[harmonic transition-state theory on r2SCAN+rVV10//rev-vdW-DF2] the reaction AlBrCl2* → AlBrCl* + Cl* on Al-terminated γ-TiAl(110) (remark: the same calculation in rev-vdW-DF2 missed its lab check on barriers; the slab's lower magnetic state isn't used): base-10 logarithm of the forward reaction rate constant in s⁻¹ at 200 °C = 10.2, base-10 logarithm of the forward reaction rate constant in s⁻¹ at 300 °C = 10.7, base-10 logarithm of the forward reaction rate constant in s⁻¹ at 400 °C = 11.0, log10 kb (s⁻¹ per site, unit coverages) at 300 °C = 11.7, log10 of the reactive sticking coefficient at 300 °C = 0.0
[HSE06 ΔSCF on r2SCAN+rVV10 geometries] dried a-SiO2 with strained, exposed Si atoms and 1.4 free OH groups per nm², C atom (in C2H5O; bonded to 3 H and C) of reacted Si(OEt)4 (split into C6H15O3Si (on O) and C2H5O (on Si)), surface coverage 0.69 nm⁻² (remark: not checked against measurements; one small patch, and a learned potential made the glass; the surface is metastable, as it has a lower form; other products may be lower): core-level C 1s binding-energy shift (relative to C bonded to 3 H and C in gaseous Si(OEt)4) = 0.20 eV